Calculations on C2H2* → CHC* + H* on Ru(10-15) with RPBE//rev-vdW-DF2 (remark: not checked against measurements) yield a reaction energy E_rxn, non-interacting separate adsorbates of -0.55 eV.